| crystal | space group | theory | result |
|---|---|---|---|
| tetragonal CdZn<sub>3</sub>Se<sub>4</sub> | P-4m2, No. 115 | r2SCAN + SOC | split-off energy Δ<sub>so</sub> 0.36 eV; VB spin splitting 0.00 meV; spin-orbit-induced spin splitting in the conduction band 0.00 meV |
| tetragonal CuIn<sub>5</sub>Te<sub>8</sub> | P-42m, No. 111 | r2SCAN + SOC | split-off energy Δ<sub>so</sub> 0.44 eV; VB spin splitting 0.00 meV; valence-band spin-splitting coefficient α 0.17 eV Å; spin-orbit-induced spin splitting in the conduction band 0.00 meV; spin-splitting parameter α of the conduction band 0.11 eV Å |
| monoclinic Na<sub>3</sub>Y<sub>2</sub>ScTe<sub>6</sub> | C2/m, No. 12 | r2SCAN + SOC | split-off energy Δ<sub>so</sub> 0.90 eV; VB spin splitting 0.00 meV; valence-band spin-splitting coefficient α 0.00 eV Å; spin-orbit-induced spin splitting in the conduction band 0.00 meV; spin-splitting parameter α of the conduction band 0.00 eV Å |
| Sr4Al6O12Te | I-43m | r2SCAN + SOC | split-off energy Δ<sub>so</sub> 0.58 eV; VB spin splitting 0.00 meV; spin-orbit-induced spin splitting in the conduction band 0.00 meV |
| Ba3AsN | C2/m | r2SCAN + SOC | split-off energy Δ<sub>so</sub> 0.23 eV; VB spin splitting 0.00 meV; valence-band spin-splitting coefficient α 0.00 eV Å; spin-orbit-induced spin splitting in the conduction band 0.00 meV; spin-splitting parameter α of the conduction band 0.00 eV Å |
| cubic Al<sub>4</sub>Sb<sub>3</sub>As | P-43m, No. 215 | r2SCAN + SOC | split-off energy Δ<sub>so</sub> 0.59 eV; VB spin splitting 0.00 meV; spin-orbit-induced spin splitting in the conduction band 0.00 meV |
| cubic Y<sub>2</sub>ZnSe<sub>4</sub> | Fd-3m, No. 227 | r2SCAN + SOC | split-off energy Δ<sub>so</sub> 0.41 eV; VB spin splitting 0.00 meV; valence-band spin-splitting coefficient α 0.00 eV Å; spin-orbit-induced spin splitting in the conduction band 0.00 meV; spin-splitting parameter α of the conduction band 0.00 eV Å |
| tetragonal Zn<sub>2</sub>GeSiP<sub>4</sub> | I-4, No. 82 | r2SCAN + SOC | split-off energy Δ<sub>so</sub> 0.063 eV; VB spin splitting 0.00 meV; valence-band spin-splitting coefficient α 0.06 eV Å; spin-orbit-induced spin splitting in the conduction band 0.00 meV |